DFT results

Q: What does a mean-field microkinetic model on RPBE//rev-vdW-DF2 (worse than guessing on published processes) give for thermal ALD of IrSi on Si-terminated IrSi(011) (axes b < a < c) from IrF6, then Si3H8 (doses: 10 Pa for 2 s then 100 Pa for 10 s, with 5 s purges) (remark: this model missed its lab check; some by-products' volatility is assumed; saturation is unsure, as dense layers rebuild the surface; no growth of IrSi; that may be false, as this functional puts deposition too far uphill)?
A: The net Ir gain per ALD cycle at a substrate temperature of 100 °C is 0.00 atoms/nm², the net Si gain per ALD cycle at a substrate temperature of 100 °C is 0.00 atoms/nm², the net Ir gain per ALD cycle at a substrate temperature of 200 °C is 0.044 atoms/nm² and the net Si gain per ALD cycle at a substrate temperature of 200 °C is 0.00 atoms/nm².

Q: What does a mean-field microkinetic model on r²SCAN+rVV10//rev-vdW-DF2 (worse than guessing on published processes) give for thermal ALD of Ir on Ir(111) from Ir(EtCp)(chd), then N2O (doses: 10 Pa for 2 s then 100 Pa for 10 s, with 5 s purges, chd: 1,3-cyclohexadiene) (remark: this model missed its lab check; the model has no sink for the precursor's carbon, so any that stays limits growth; self-limited growth)?
A: The net Ir gain per ALD cycle at a substrate temperature of 400 °C is 1.6 atoms/nm².